DFT results

[PBEsol on r2SCAN+rVV10 geometries] free-standing (011) slab of polar orthorhombic (Pca21) Hf0.5Zr0.5O2 with 8 cation layers, polar axis c, Hf and Zr in alternate planes, at +1.5% biaxial strain, with 1 × (OH⁻ added on the positive face and H⁺ added on the negative face) per 39 Å² cell (remark: not checked against measurements): E_surf (mean of both faces, relative to the equally strained crystal and free H2O at 0 K) = 1.12 J m⁻², energy relative to the bulk monoclinic (P21/c) phase without strain and free H2O at 0 K = 413.0 meV per cation, E_rel of the parent bulk at equal strain (ref. unstrained bulk m-phase, P21/c) = 74.2 meV per cation
[HSE06 on r2SCAN+rVV10 geometries] a free-standing (011) film of 7 cation layers cut from monoclinic (P21/c) HfO2, bare (remark: not checked against measurements): E_surf (mean of both faces) = 1.76 J m⁻², E_rel (reference: bulk monoclinic P21/c) = 584.7 meV per cation, vacuum-level difference ΔE_vac between the two sides (absolute value) = 0.51 eV
[r2SCAN+rVV10//rev-vdW-DF2] WSi2 (No. 139), (102) face, outer planes as cut: Si/Si/W/Si at depths of 0.0/0.4/0.8/1.2 Å, axes: 3.2 × 3.2 × 7.9 Å (remark: not checked against measurements): E_surf (at mid-range chemical potentials) = 2.98 J m⁻²
[LDA on r2SCAN+rVV10 geometries] (001) slab in vacuum with 6 cation layers cleaved from bulk θ-Al2O3 (space group C2/m), indexed on a 11.8 × 2.9 × 5.6 Å cell, 2×1 cell, with 2 HF taken up on each face per 34 Å² cell (remark: not checked against measurements): E_surf (mean of both faces, relative to the crystal and free HF at 0 K) = -0.85 J m⁻², total energy referenced to the bulk alpha phase (corundum structure, R-3c) and isolated HF molecules (T = 0 K) = -23.8 meV per cation, energy of the crystal that it was cut from relative to the bulk α (corundum, R-3c) phase = 127.8 meV per cation, mean HF uptake energy per molecule, relative to the adsorbate-free film (negative if downhill) = -3.726 eV
[r2SCAN on r2SCAN+rVV10 geometries] substrate-free (-201) film of beta-Ga2O3 (C2/m) made up of 6 cationic layers, indexed on a 12.2 × 3.0 × 5.8 Å cell, 2×1 cell, with 2 × (O replaced by NH) on each face per 45 Å² cell (remark: not checked against measurements): E_surf (mean of both faces, relative to the crystal and free NH3 and H2O at 0 K) = 1.42 J m⁻², energy relative to the bulk β (C2/m) phase and free NH3 and H2O at 0 K = 331.6 meV per cation, ΔE per O → NH substitution vs. the bare slab (NH3 in, H2O out, negative if favorable) = 0.478 eV
[r2SCAN+rVV10//rev-vdW-DF2] RhSi (No. 62), (001) face, outer planes as cut: Rh/Si/Si/Rh at depths of 0.0/0.9/1.7/2.6 Å, axes: 5.6 × 3.1 × 6.4 Å (remark: not checked against measurements): E_surf = 2.99 J m⁻²
[LDA on r2SCAN+rVV10 geometries] a free-standing (110) film of 4 cation layers cut from rutile (P42/mnm) GeO2, 2×1 cell, with 2 H2O taken up on each face per 36 Å² cell (remark: the same calculation in r2SCAN+rVV10 missed its lab check): E_surf (mean of both faces, relative to the crystal and free H2O at 0 K) = -0.42 J m⁻², mean H2O uptake energy per molecule, relative to the adsorbate-free film (negative if downhill) = -1.898 eV
[LDA on rescaled PBEsol geometries] AlNi (No. 221), (6 -1 1) surface, unreconstructed, vicinal to Al-ended (100), second lowest-energy edge termination in PBEsol at midway chemical potentials, whose least coordinated atom is Al with 6 neighbours, stoichiometric (remark: not checked against measurements): E_surf (chemical potentials midway between the pure elements' limits) = 2.30 J m⁻²
[GGA-PBEsol] TiN (Fm-3m), (7 -1 1) surface, unreconstructed, vicinal to (100), lowest-energy edge termination in PBEsol at midway chemical potentials, whose least coordinated atom is N with 3 neighbours, with 0.5 more N atoms per period than the crystal and its terraces would have (remark: not checked against measurements): E_surf (chemical potentials midway between the pure elements' limits) = 2.02 J m⁻²
[r2SCAN+rVV10//rev-vdW-DF2] NbSi2 (No. 181), (10-10) face, outer planes as cut: Nb2/Si/Si2/Nb at depths of 0.0/0.8/1.4/2.1 Å (remark: not checked against measurements): E_surf (at mid-range chemical potentials) = 3.37 J m⁻²
[one-shot HSE06 on r2SCAN+rVV10 orbitals and geometries] free-standing ZrO2 slab (parent phase: monoclinic P21/c, orientation: (101), cation layers: 8), bare (remark: not checked against measurements): E_surf (mean of both faces) = 1.57 J m⁻², E_rel (reference: bulk monoclinic P21/c) = 509.8 meV per cation
[LDA on r2SCAN+rVV10 geometries] unsupported (11-20) nanosheet of 10 cation layers taken from the wurtzite polymorph of ZnO (P6_3mc), with 1 HCl taken up on each face per 29 Å² cell (remark: not checked against measurements): E_surf (mean of both faces, relative to the crystal and free HCl at 0 K) = 0.08 J m⁻², E_rel (refs. bulk P63mc WZ and free HCl, 0 K) = 15.1 meV per cation, mean HCl uptake energy per molecule, relative to the adsorbate-free film (negative if downhill) = -2.062 eV
[r2SCAN+rVV10 on rescaled PBEsol geometries] Cu (No. 225), (354) face, unreconstructed, vicinal to (111) (remark: not checked against measurements): E_surf = 2.01 J m⁻²; vs expt.: Cu (Fm-3m): mean surface energy 1.72 J/m² (solid at melting point)
[r2SCAN+rVV10//rev-vdW-DF2] TiSi (No. 62), (101) face, outer planes as cut: Si/Si/TiSi/Ti at depths of 0.0/0.8/1.2/2.2 Å, axes: 6.5 × 3.6 × 5.0 Å (remark: not checked against measurements): E_surf (at mid-range chemical potentials) = 2.46 J m⁻²
[RPBE//rev-vdW-DF2] MoSi2 (No. 139), (102) face, outer planes as cut: Mo/Si/Si/Mo at depths of 0.0/0.4/0.8/1.2 Å, axes: 3.2 × 3.2 × 7.9 Å (remark: not checked against measurements): E_surf (at mid-range chemical potentials) = 2.67 J m⁻²
[r2SCAN+rVV10] unsupported (10-10) nanosheet of 6 cation layers taken from the wurtzite polymorph of AlN (P6_3mc), 2×1 cell, with 3 H2O taken up on each face per 31 Å² cell (remark: this method missed its lab check): E_surf (mean of both faces, relative to the crystal and free H2O at 0 K) = -1.71 J m⁻², mean H2O uptake energy per molecule, relative to the adsorbate-free film (negative if downhill) = -2.789 eV
[LDA on rescaled PBEsol geometries] Ta (Im-3m), (5 5 -2) surface, unreconstructed, vicinal to (110) (remark: not checked against measurements): E_surf = 2.93 J m⁻²
[r2SCAN+rVV10//rev-vdW-DF2] Mo3Si (Pm-3n), (211) surface, outer planes as cut: Mo2Si2/Mo2/Mo2/Mo2Si2 at depths of 0.0/0.5/1.5/2.0 Å (remark: not checked against measurements): E_surf (at mid-range chemical potentials) = 3.38 J m⁻²
[LDA on r2SCAN+rVV10 geometries] freestanding MgO thin film with (210) surfaces and 9 cation layers derived from the Fm-3m rocksalt structure, bare (remark: not checked against measurements): E_surf (mean of both faces) = 1.94 J m⁻², energy relative to the bulk rock salt (Fm-3m) phase = 526.5 meV per cation, vacuum-level difference ΔE_vac between the two sides (absolute value) = 0.00 eV
[one-shot HSE06 on r2SCAN+rVV10 orbitals and geometries] a free-standing (101) film of 6 cation layers cut from rutile (P42/mnm) SnO2, at -2% biaxial strain, bare (remark: not checked against measurements): E_surf (mean of both faces, relative to the equally strained crystal) = 1.58 J m⁻², energy relative to the bulk rutile (P42/mnm) phase without strain = 461.5 meV per cation, energy of the equally strained crystal that it was cut from relative to the bulk rutile (P42/mnm) phase without strain = 31.5 meV per cation
[r2SCAN+rVV10//rev-vdW-DF2] IrSi (No. 62), (101) face, outer planes as cut: Ir2/Ir2/Si/Si at depths of 0.0/1.7/1.9/2.5 Å, axes: 5.6 × 3.3 × 6.3 Å (remark: not checked against measurements): E_surf (at mid-range chemical potentials) = 4.62 J m⁻²